| formula | symmetry | theory | result |
|---|---|---|---|
| HgAu2Se2 | C2/m | r2SCAN+rVV10 | electron mass within layers 0.36 m_e; electron density of states mass 1.4 m_e; effective density of conduction states at 300 K 4e+19 per cm³; distance to the next conduction band 0.30 eV; hole mass 0.42 m_e; hole mass within layers 0.44 m_e |
| Cr1 P1 S2 Se2 | No. 12 | r2SCAN+rVV10 | electron mass within layers 0.58 m_e; electron density of states mass 1.2 m_e; effective density of conduction states at 300 K 3.2e+19 per cm³; distance to the next conduction band of its spin 0.01 eV; hole mass 1.0 m_e; hole mass within layers 0.67 m_e |
| Cl2 F1 Y1 | No. 71 | r2SCAN+rVV10 | electron mass within layers 0.85 m_e; electron density of states mass 1.1 m_e; effective density of conduction states at 300 K 2.7e+19 per cm³; distance to the next conduction band 1.44 eV; hole mass 2.8 m_e; hole mass within layers 3.3 m_e |
| ZnC4N4H2S6 | Pbcn | r2SCAN+rVV10 | electron mass within layers 2.2 m_e; electron density of states mass 2.2 m_e; effective density of conduction states at 300 K 8.1e+19 per cm³; distance to the next conduction band 0.00 eV; hole mass 8.7 m_e; hole mass within layers 6.0 m_e |